crystal & symmetry & functional & remark & result & expt. \\
\hline
Fe2AsP3 & Pm, no. 6 & DFT (r2SCAN) & - & high-frequency dielectric constant 19.3; ionic dielectric constant 12.6; optical index n 4.40; birefringence δ 0.390; R (below E_g) 0.396; electronic polarizability α_e 16.2 Å³ per formula unit & - \\
Rb2PtC2 & P-3m1, no. 164 & hybrid DFT (HSE06) & - & high-frequency dielectric constant 5.29; optical index n 2.30; birefringence δ 1.290; R (below E_g) 0.155; electronic polarizability α_e 18.4 Å³ per formula unit & - \\
Cs2Fe2P3O8F7 & Aea2, no. 41 & hybrid DFT (HSE06) & - & high-frequency dielectric constant 2.39; optical index n 1.55; birefringence δ 0.067; R (below E_g) 0.046; electronic polarizability α_e 26.4 Å³ per formula unit & - \\
Ca2PdF6 & Cmce, no. 64 & hybrid DFT (HSE06) & - & high-frequency dielectric constant 2.38; optical index n 1.54; birefringence δ 0.041; R (below E_g) 0.046; electronic polarizability α_e 9.12 Å³ per formula unit & - \\
CuUO4 & P21/c & r²SCAN and HSE06 & - & high-frequency dielectric constant 4.66; ionic dielectric constant 8.03; optical index n 2.16; birefringence δ 0.077; R (below E_g) 0.135; electronic polarizability α_e 10.3 Å³ per formula unit & - \\
MgZn3O4 & Pmn21 & hybrid DFT (HSE06) & - & high-frequency dielectric constant 3.45; optical index n 1.86; birefringence δ 0.016; R (below E_g) 0.090; electronic polarizability α_e 10.1 Å³ per formula unit & - \\
RbSbB2O6 & Pmn2_1, no. 31 & DFT (r2SCAN) & has imaginary modes & high-frequency dielectric constant 2.78; optical index n 1.67; birefringence δ 0.067; R (below E_g) 0.063; electronic polarizability α_e 11.9 Å³ per formula unit; wavenumber of the highest-lying longitudinal polar phonon 1510 cm-1 & - \\
Hg5O4Br2 & Ibam, no. 72 & DFT (r2SCAN) & - & high-frequency dielectric constant 5.91; ionic dielectric constant 12.6; optical index n 2.43; birefringence δ 0.098; R (below E_g) 0.174; electronic polarizability α_e 32.6 Å³ per formula unit & - \\
ZnBeSi2N4 & I-4, no. 82 & DFT (r2SCAN) & - & high-frequency dielectric constant 4.61; ionic dielectric constant 4.34; optical index n 2.15; birefringence δ 0.002; R (below E_g) 0.133; electronic polarizability α_e 9.67 Å³ per formula unit & - \\
BiMgO3 & P2_1/c, no. 14 & DFT (r2SCAN) & has imaginary modes & high-frequency dielectric constant 5.65; optical index n 2.38; birefringence δ 0.195; R (below E_g) 0.166; electronic polarizability α_e 9.28 Å³ per formula unit; wavenumber of the highest-lying longitudinal polar phonon 642 cm-1 & - \\
ZnAl2Se3S & P1, no. 1 & hybrid DFT (HSE06) & - & high-frequency dielectric constant 5.30; optical index n 2.30; birefringence δ 0.014; R (below E_g) 0.156; electronic polarizability α_e 23.0 Å³ per formula unit & - \\
Mg2ZnSnF8 & Cmmm, no. 65 & hybrid DFT (HSE06) & - & high-frequency dielectric constant 2.43; optical index n 1.56; birefringence δ 0.061; R (below E_g) 0.048; electronic polarizability α_e 11.9 Å³ per formula unit & - \\
α-quartz-type GaAsO4 & P3121 & hybrid DFT (HSE06) & - & high-frequency dielectric constant 2.80; optical index n 1.67; birefringence δ 0.027; R (below E_g) 0.063; electronic polarizability α_e 7.38 Å³ per formula unit & - \\
MnSiO3 & P21/c & hybrid DFT (HSE06) & - & high-frequency dielectric constant 3.02; optical index n 1.74; birefringence δ 0.032; R (below E_g) 0.073; electronic polarizability α_e 5.53 Å³ per formula unit & MnSiO3 (rhodonite, P-1): refractive index 1.733 (at 589 nm), size of the birefringence 0.013 (single crystal, at 589 nm) \\
AgSb2F11 & I4/mcm, no. 140 & hybrid DFT (HSE06) & - & high-frequency dielectric constant 2.10; optical index n 1.45; birefringence δ 0.019; R (below E_g) 0.034; electronic polarizability α_e 14.0 Å³ per formula unit & - \\
Ca3Al2P4 & C2/c, no. 15 & DFT (r2SCAN) & - & high-frequency dielectric constant 7.69; ionic dielectric constant 8.88; optical index n 2.77; birefringence δ 0.135; R (below E_g) 0.221; electronic polarizability α_e 33.0 Å³ per formula unit & - \\